DFT results

Formula; Symmetry; Functional; Result
Bi(CO₃)F; Fdd2, #43; HSE06 hybrid DFT; "theoretical smallest direct gap 6.09 eV; theoretical SOC-corrected band gap 5.18 eV; ρ 3.63 g/cm³; energy above the convex hull of competing phases 67 meV per atom"
Li₄Zn₃Ga; P4̄m2, #115; r2SCAN meta-GGA; "ρ 4.30 g/cm³; energy above the convex hull of competing phases -1 meV per atom; atomization energy per atom 1.97 eV atom⁻¹; N(E_F) 0.25 per eV per atom"
NbO₂(ClO₂); C2, #5; r²SCAN, of the electrons alone, at long wavelengths; "n_max − n_min 0.237; optical refractive index 2.051"
RbBiNb₂O₇; Pmc2₁, #26; HSE06 hybrid DFT; formation enthalpy -2.34 eV atom⁻¹